Simulation summary

Crystal  Space group  System  Functional  Electron mobility calculated with full electron–phonon matrix elements [cm²/(V s)]
cubic CdO₂  -  carriers: electrons  full matrix elements in PBEsol, on HSE06's bands  3
Pb₂SeBr₂  P-3m1  carriers: electrons  full matrix elements in PBEsol, on HSE06's bands  59
β-GaS  -  -  full matrix elements in PBEsol, on HSE06's bands  96
Sr₂OBr₂  Ibam  carriers: electrons  full matrix elements in PBEsol, on HSE06's bands  42